With PBEsol, we obtain for AuInS3 (space group C2/c) (+1.2% biaxial strain parallel to (100)) a reciprocal of the direction-averaged inverse hole effective mass of 1.628 mₑ. Calculations on SrPbTi2O6 (space group Imm2) (+3% uniaxial strain along [001]) with PBE yield a calculated band gap of 2.52 eV. Measurements on Pb0.5Sr0.5TiO3 (alloy) find an optical gap of 3.55 eV (film). Calculations on Nb2SSe3 (space group P3m1) with LDA yield a DOS within ~0.2 eV of EF of 0.920 states/eV per atom. Calculations on AlAsB2P2 (space group P3m1) with PBE yield a ΔHf of -0.17 eV/atom. Calculations on AlBN2 (space group Pmc21) (+1% uniaxial strain along [100]) with PBEsol yield an average electron effective mass of 0.68 mₑ. Calculations on a two-dimensional (2D) nanosheet of Mo2S3Se (biaxial in-plane strain ε = -1.2%) with Stillinger-Weber (force field) yield a strain energy of 3.505 meV/atom and an avg. in-plane σ2D (tension > 0) of -1.665 N/m. With MACE-MPA-0 (machine-learned potential), we obtain for NbO5Ta (space group P2/m) an average volume per atom of 17.5 Å^3/atom. With PBE+SOC, we obtain for Ag3Zn (space group Pm-3m) a DOS within ~0.2 eV of EF of 0.279 states/eV per atom and a mean Fermi velocity ⟨vF⟩ of 11.67 10⁵ m/s. With LDA, we obtain for MnFeSe2 (space group P-4m2) a DOS within ~0.2 eV of EF of 0.884 states/eV per atom, a mean Fermi velocity ⟨vF⟩ of 2.132 10⁵ m/s, a spin polarization near the Fermi level of -31.67 % and a maximum local spin moment of 1.153 μ_B. With PBEsol, we obtain for L12 Pt3Mn (space group Pm-3m) (spins alternating (001) planes) (remark: doubtful: it includes the strain energy of another functional's geometry) a ΔE vs. FM start of 30.30 meV per Mn atom. With PBE, we obtain for AlInN2 (space group Pmn2_1) a reciprocal of the direction-averaged inverse hole effective mass of 0.419 mₑ. Calculations on Cl6Cs2Re (space group Fm-3m) with r2SCAN yield an average electron effective mass of 1.86 mₑ. With PBE, we obtain for Ca2O6TaTi (space group P4/mmm) a DOS within ~0.2 eV of EF of 0.211 states/eV per atom. Calculations on As2FRbW (space group P4/mmm) with r2SCAN yield an average volume per atom of 21.6 Å^3/atom. With PBEsol, we obtain for MnNNb (space group I4_1md) (-1% biaxial strain parallel to (001)) an a-axis length of 4.095 angstrom, a c-axis length of 8.062 angstrom, a density of 7.954 g/cm3, a mean nearest-neighbour distance of 2.002 angstrom, a d_min(Nb–first shell) of 2.051 angstrom and a distance from niobium to the furthest atom in its first coordination sphere of 2.146 angstrom. With PBE, we obtain for spinel N4Sn3 (space group Fd-3m) (remark: doubtful: it includes the strain energy of another functional's geometry) an energy relative to the P31c phase of -122.1 meV/atom. With PBE+D3(BJ), we obtain for CsH2O4P (space group P2_1) a ΔHf of -1.86 eV/atom. Measurements on CsH2O4P (P21/m) find a formation enthalpy of -374 kcal/mol (298 K). Calculations on Cd3Bi2S2Cl8 (space group C2/m) with PBE+D3(BJ) yield a calculated Eg^dir of 2.810 eV. Calculations on C6Si5Sn (space group Cm) (-3% biaxial strain parallel to (001)) with PBE yield an a-axis length of 5.341 angstrom, a b of 9.250 angstrom, a c-axis length of 5.518 angstrom, a density of 4.262 g/cm3, a mean nearest-neighbour distance of 1.874 angstrom and a d_min(C–first shell) of 1.833 angstrom. Calculations on GeO4Si (space group Imm2) with r2SCAN yield an average volume per atom of 18.8 Å^3/atom. Calculations on Al3AsP2 (space group Imm2) with PBEsol yield a reciprocal of the direction-averaged inverse hole effective mass of 0.301 mₑ. With GFN1-xTB (tight binding), we obtain for tetragonal PtS (+1% biaxial strain parallel to (001)) (remark: doubtful: it relaxed to a cell whose proportions differ from the given one's by over 8%) a strain energy of 0.887 meV/atom and an average in-plane stress (σxx + σyy)/2 (tensile > 0) of 0.796 GPa. With PBE, we obtain for GeN4Si2 (space group Pm) (-2.25% biaxial strain parallel to (010), zero out-of-plane strain) a calculated band gap of 3.78 eV. With PBEsol, we obtain for C15 Laves phase BaPd2 (space group Fd-3m) (using the BaRh2 cell parameters) (remark: doubtful) a DOS within ~0.2 eV of EF of 0.193 states/eV per atom.